Computed values

We ran r2SCAN on C on S's site next to interstitial H in 2H-MoS2 (P63/mmc) (2H polytype, at the measured lattice, charge -1, C3v symmetry, local vibrational mode: the 2nd highest of 5, a bend or wag of H across its bond to C, 2-fold degenerate) and found that its share of the mode's kinetic energy (on the defect's H) is 0.88 and its share of the mode's kinetic energy (on the defect's C) is 0.11.